| Formula | Symmetry | Case | observed | Method | Remark | Result |
|---|---|---|---|---|---|---|
| natisite-type lithium titanium silicate | - | ion: H, by: interstitial, directions: 3 | - | a learned potential (on structures that it relaxed and DFT didn't) | - | energy barrier for interstitial hydrogen migration in three dimensions from a machine-learned interatomic potential 1.445 eV |
| tetragonal ZrGeO4 (zirconium germanate) | P-421m | - | - | HSE06 hybrid DFT | - | calculated energy gap 4.3 eV |
| orthorhombic Sc6Rh2In | Immm | (100) slab | - | r2SCAN meta-GGA | - | surface energy per unit area 1.2 J/m2 |
| monoclinic Th3OsTe2 | C2/m | (10-1) slab | - | r2SCAN+rVV10 | - | surface energy per unit area 1.0 J/m2 |
| PtBiSb | P213 | - | - | RPBE | on (100) | RPBE electric double-layer capacitance 15.5 μF/cm²; potential of zero charge (RPBE) -0.46 V |
| rhombohedral GdScO2 | R-3m | - | - | r2SCAN meta-GGA | - | ρ_calc 5.59 g/cc; E_hull (compound itself excluded from the hull) 100 meV/atom; cohesive energy 6.51 eV atom⁻¹ |
| monoclinic MnGeBr4 | C2/m | - | - | r2SCAN+rVV10 | - | ρ_calc 4.42 g/cc; E_hull (compound itself excluded from the hull) 10 meV/atom; cohesive energy 3.11 eV atom⁻¹ |
| Hf4Ir2In5 | P2/m | - | - | RPBE | - | RPBE-calculated carbon adsorption energy ΔE_C* 1.552 eV; adsorption energy of CH3 calculated with the RPBE functional 0.08 eV; RPBE ΔΔE_ads (C − CH3) 1.48 eV |
| monoclinic Ag2ZnIn2S5 | Cm | substitutional germanium on the sulfur site (GeS) | - | the study of a defect (r2SCAN, against HSE06's band edges) | - | defect formation energy at mid-gap under the most favorable growth conditions 1.84 eV |
| tetragonal HoVO4 (holmium orthovanadate) | I41/amd | - | - | r2SCAN+rVV10 | - | m_e* 1.21 m_0 |
| orthorhombic Hf2ZrN4 | Pnma | (100) slab | - | r2SCAN meta-GGA | - | surface energy per unit area 1.6 J/m2 |
| SnS | Pnma | - | density 5.22 g/cm³ (orthorhombic, 298 K) | vdW-DF-cx | - | ρ_calc 5.29 g/cc; E_hull (compound itself excluded from the hull) -116 meV/atom |
| Tl2Cu2SnTe4 | Ibam | - | - | r2SCAN+rVV10 | - | ρ_calc 7.26 g/cc; E_hull (compound itself excluded from the hull) 54 meV/atom; cohesive energy 3.13 eV atom⁻¹; DOS(E_F) 0.23 per eV per atom |
| rhombohedral ordered KBr0.5Cl0.5 | R-3m | - | - | TDDFT on the F centre (PBE0, in an embedded cluster) | - | mean F-center absorption energy (TDDFT) 2.37 eV; TD-DFT energy of the lowest component of the F-centre absorption band 2.24 eV; F-center band splitting (TDDFT) 0.19 eV |
| triclinic MgBe7Ge8As4P12 | P1 | - | - | r2SCANh | - | calculated energy gap 1.6 eV |
| triclinic Tl16Hg7RuTe16 | P1 | - | - | r2SCAN+rVV10 | - | calculated energy gap 0.4 eV |